Simulation summary

[r2SCAN+rVV10, against HSE06's band edges] monoclinic Mg₂SnSiN₄ (space group Pc), Al-on-Si substitution: aluminum acceptor ionization energy = 0.85 eV, depth of the deepest CTL from the closest band edge = 0.85 eV